Simulation summary

At the r2SCAN+rVV10 level, the reaction Si-CH3 + H2O → Si-OH + CH4 of one molecule with one Si-CH3 bond in hydrogenated amorphous silicon carbide (a-SiC:H, 42 at.% H, Si40C44H60 cell) (at one 1.89 Å bond picked for a low product, with the attacked Si bonded to 3 C and 1 Si, and the leaving C to 3 H and 1 Si at angles of 107°, 107° and 119° to the bond, in the product) (remark: the glass is a bond-switching model) shows a QTAIM charge of the attacked Si center of 2.17 e and a net atomic charge of the molecule's O from Bader analysis of -1.46 e.